ZrWSn2Se4S4 (C2/m), +1.5% biaxial strain in the (100) plane / r²SCAN / longest distance from Zr to its first shell of neighbours 2.693 Å / strain normal to the (100) plane -1.278 %
SiZr2GeO8 (Pmm2), at 2 gigapascals / PBE+D3(BJ) / longest distance from Zr to its first shell of neighbours 2.009 Å / change in volume -2.184 %
Y2ZrO5 (C2/c), biaxial ε_∥ = +2.25%, (001) plane / GGA-PBEsol / longest distance from Zr to its first shell of neighbours 2.155 Å / strain normal to the (001) plane -2.349 %
ZrTa2N3 (C2/m), at 10 gigapascals / GGA-PBE / longest distance from Zr to its first shell of neighbours 2.257 Å / change in volume -3.088 %
Ba2ZrTiSe6 (Pmm2) / GGA-PBE / longest distance from Zr to its first shell of neighbours 2.714 Å
ZrHfCN (Cm), +2% biaxial strain in the (010) plane / r²SCAN / longest distance from Zr to its first shell of neighbours 2.387 Å / strain normal to the (010) plane -0.972 %
monoclinic ZrO2, +2% axial strain in the [001] direction / LDA / longest distance from Zr to its first shell of neighbours 2.245 Å / mean transverse strain -0.427 %
HfZr2GeO8 (Amm2), at 3 GPa / r²SCAN / longest distance from Zr to its first shell of neighbours 2.054 Å / change in volume -1.687 %
ordered Zr0.6Ti0.4N (C2/m), biaxial ε_∥ = -1.5%, (100) plane / GGA-PBE / longest distance from Zr to its first shell of neighbours 2.305 Å / strain normal to the (100) plane 0.907 %
ordered Hf0.5Zr0.5N (C2/m), biaxial ε_∥ = +1.6%, (010) plane / GGA-PBEsol / longest distance from Zr to its first shell of neighbours 2.329 Å / strain normal to the (010) plane -1.053 %
ZrMoIr2Si2 (Pmc21), at 4 gigapascals / r²SCAN / longest distance from Zr to its first shell of neighbours 3.400 Å / change in volume -1.565 %
Pb3ZrTi2O9 (Cm), biaxial ε_∥ = +0.5%, (001) plane / GGA-PBEsol / longest distance from Zr to its first shell of neighbours 2.303 Å / strain normal to the (001) plane -0.279 %
Zr2Nb3CN4 (Immm), biaxial ε_∥ = -1%, (001) plane / GGA-PBE / longest distance from Zr to its first shell of neighbours 2.269 Å / strain normal to the (001) plane 0.976 %
double perovskite MgLa2ZrO6, +0.75% axial strain in the [100] direction / GGA-PBEsol / longest distance from Zr to its first shell of neighbours 2.097 Å / mean transverse strain -0.243 %
ZrP2S6 (Fdd2) / GGA-PBEsol / longest distance from Zr to its first shell of neighbours 2.563 Å
Co4HfZrSi4 (Cmmm) / GGA-PBE / longest distance from Zr to its first shell of neighbours 3.049 Å